We ran vdW-DF2 on CsKLi₂ZrSe₄ (P2, #3) and found that its energy of mixing from Cs2Li2ZrSe4 and K2Li2ZrSe4 in the C222 structure is 3.755 meV/atom.